Calculated properties

## Co2Rh3 [R-3m]
r²SCAN results
maximum local magnetic moment: 2.20 μB
magnetization: 0.00 T
Fermi-level spin polarization magnitude: 0.00 %
energy of the lowest non-ferromagnetic order relative to the ferromagnetic state: -25 meV per magnetic atom

## monoclinic tungsten dioxide
r²SCAN+U results
remark: the magnetic order is undecided
maximum local magnetic moment: 0.70 μB
magnetization: 0.00 T

## spinel nickel germanate
HSE results
maximum local magnetic moment: 1.71 μB
magnetization: 0.00 T
energy of the lowest non-ferromagnetic order relative to the ferromagnetic state: -2 meV per magnetic atom
experiment: ordered moment 2.2 μB (spinel, for Ni, neutron diffraction)

## Y7ScCr8Te8O48 [P-1]
r²SCAN+U results
maximum local magnetic moment: 2.42 μB
magnetization: 0.00 T
energy of the lowest non-ferromagnetic order relative to the ferromagnetic state: -6 meV per magnetic atom

## TcNi [P4/mmm, no. 123]
r²SCAN results
maximum local magnetic moment: 0.38 μB
magnetization: 0.00 T
Fermi-level spin polarization magnitude: 0.00 %

## RuTaO4 [I4_1md, no. 109]
r²SCAN results
remark: the magnetic order is undecided
maximum local magnetic moment: 0.59 μB
magnetization: 0.17 T
Fermi-level spin polarization magnitude: 100 %
energy of the lowest non-ferromagnetic order relative to the ferromagnetic state: 1 meV per magnetic atom

## Cr3RhN [Pm-3m]
r²SCAN results
maximum local magnetic moment: 2.32 μB
magnetization: 0.00 T
Fermi-level spin polarization magnitude: 0.00 %
energy of the lowest non-ferromagnetic order relative to the ferromagnetic state: -325 meV per magnetic atom

## Ba8V7O22 [C2/m, no. 12]
r²SCAN+U results
remark: the magnetic order is undecided
maximum local magnetic moment: 1.52 μB
magnetization: 0.15 T
energy of the lowest non-ferromagnetic order relative to the ferromagnetic state: 1 meV per magnetic atom

## Mo3Se4 [P63/m]
r²SCAN+rVV10 results
remark: the magnetic order is undecided
maximum local magnetic moment: 0.32 μB
magnetization: 0.04 T
Fermi-level spin polarization magnitude: 26 %
energy of the lowest non-ferromagnetic order relative to the ferromagnetic state: -1 meV per magnetic atom

## V3Co20B6 [Fm-3m]
r²SCAN results
maximum local magnetic moment: 1.48 μB
magnetization: 0.90 T
Fermi-level spin polarization magnitude: 50 %

## UMg2Rh5 [I4/mmm]
r²SCAN results
maximum local magnetic moment: 0.21 μB
magnetization: 0.02 T
Fermi-level spin polarization magnitude: 10 %

## CePd2Ga3 [P6/mmm]
r²SCAN results
remark: the magnetic order is undecided
maximum local magnetic moment: 0.90 μB
magnetization: 0.00 T
Fermi-level spin polarization magnitude: 0.00 %
energy of the lowest non-ferromagnetic order relative to the ferromagnetic state: -2 meV per magnetic atom